Th3GeC2 [No. 194] (wavelength: 633, thickness: 10) was studied in PBEsol, for the best-conducting or the mean polarisation (remark: above a zero of ε1 at 1.18 eV that is too damped to count), where its energy ħω_pl of the lowest plasma resonance (highest-conductivity or mean polarisation) equals 14.59 eV.
Within DFT-r2SCAN, CaSn(BO3)2 [No. 148] (gap: HSE06, wavelength: 589, thickness: 500) is found to have a calculated Kane energy parameter of the lowest vertical band-to-band transition of 2.36 eV.
CrSiSe3 [No. 149] was studied in r2SCAN+rVV10, where its magnetic moment per atom equals 0.60 μB per atom.
AgSb2Se3Br [No. 11] was studied in r2SCAN+rVV10, where its theoretical density equals 5.99 g cm⁻³ and its atomisation energy per atom equals 2.94 eV atom⁻¹.
Within optB86b-vdW, Tl2P2S6 [Immm] is found to have a theoretical density of 4.54 g cm⁻³ and an energy relative to competing phases of -40 meV atom⁻¹.
KAgO [Ibam] was studied in r2SCAN+rVV10, where its magnetic moment per atom equals 0.00 μB per atom.
Within DFT-r2SCAN, Cs2HgF4 [I4/mmm] is found to have a calculated band-gap energy of 2.54 eV.
Within DFT-HSE06, cubic perovskite rubidium magnesium fluoride [No. 221] is found to have a volume of 13.6 Å3/atom.
Within DFT-r2SCAN, LaY2Si2 [No. 139] is found to have a magnetic moment per atom of 0.00 μB per atom.
Ac2CdO4 [No. 14] was studied in DFT-r2SCAN, where its volume equals 17.8 Å3/atom.
Within DFT-r2SCAN, AgTaS3 [No. 63] is found to have a formation enthalpy of -0.80 eV atom⁻¹.
CsSiPTe [I-4] was studied in r2SCAN+rVV10, where its magnetic moment per atom equals 0.00 μB per atom.
Within HSE06+D3, HfSiTe4 [No. 36] is found to have a formation enthalpy of -0.55 eV atom⁻¹.
Within DFT-HSE06, Y2UO6 [No. 164] is found to have a calculated band-gap energy of 3.23 eV.
Within DFT-r2SCAN, BaSb2Po5 [P4/mmm] is found to have a magnetic moment per atom of 0.00 μB per atom.
TiCo3 [No. 139] was studied in DFT-r2SCAN, where its calculated band-gap energy equals 0.00 eV.
SrSnN2 [No. 166] was studied in DFT-r2SCAN, where its theoretical density equals 6.73 g cm⁻³ and its energy relative to competing phases equals 78 meV atom⁻¹.
Experiment gives Ti2O (P-3m1) a density of 5 g/cm³ (hexagonal, X-ray density). anti-CdI2-type Ti2O [P-3m1] was studied in DFT-r2SCAN, where its theoretical density equals 5.11 g cm⁻³, its energy relative to competing phases equals 6 meV atom⁻¹, its atomisation energy per atom equals 6.05 eV atom⁻¹ and its DOS at the Fermi level equals 0.31 per eV per atom.
Nb2GeB2 [No. 166] was studied in DFT-r2SCAN, where its formation enthalpy equals -0.56 eV atom⁻¹.
YPdSn [No. 62] was studied in DFT-r2SCAN, where its theoretical density equals 7.88 g cm⁻³, its energy relative to competing phases equals -53 meV atom⁻¹, its atomisation energy per atom equals 4.82 eV atom⁻¹ and its DOS at the Fermi level equals 0.43 per eV per atom.
Within DFT-PBEsol, Ho2CBi [No. 194] is found to have a mean linear thermal expansion coefficient at 300 K (full QHA, PBEsol) of 17.4 ×10⁻⁶ K⁻¹ and a fraction of the positive thermal expansion canceled by negative-Grüneisen modes at 300 K (PBEsol) of 0.0 %.
Cs2CdH4 [No. 139] was studied in r2SCAN+rVV10, where its volume equals 19.7 Å3/atom.
Pt4Be3 [No. 123] was studied in DFT-r2SCAN, where its formation enthalpy equals -0.72 eV atom⁻¹.
Within DFT-r2SCAN, Li2PdPt [R-3m] is found to have a magnetic moment per atom of 0.00 μB per atom.
Within DFT-r2SCAN, KPtTl [No. 62] is found to have a volume of 30.1 Å3/atom.
Within vdW-DF3-opt2, Pb2NbMoS4 [No. 187] is found to have a formation enthalpy of -0.80 eV atom⁻¹.
Pd2PtTl2In [No. 65] was studied in DFT-r2SCAN, where its calculated band-gap energy equals 0.00 eV.
Within r2SCAN, from the optical spectrum, Nb2N3 [Immm] is found to have a Drude plasma frequency of 3.00 eV.
Within strained cells' stresses (r2SCAN), AlGeSbTe [No. 156] (temperature: 300, bands: hse06, carriers: holes, doping: 19) is found to have a longitudinal elastic stiffness given to AMSET of 35 GPa.
Within DFT-r2SCAN, Rb2Br3ClF2 [No. 107] is found to have a magnetic moment per atom of 0.00 μB per atom.
PdRuAs2S2 [No. 4] was studied in DFT-r2SCAN, where its ε_inf equals 23.66.
Within DFT-r2SCAN, K2Ag2Cl [P4/mmm] is found to have a photon-energy span of the optically clear window above the lowest-lying plasmon mode of 0.64 eV, a photon-energy span of the hyperbolic band of 1.95 eV, a C* of 15, a lightness L* of 83, an a* value of 2 and a yellowness (b*) of 15.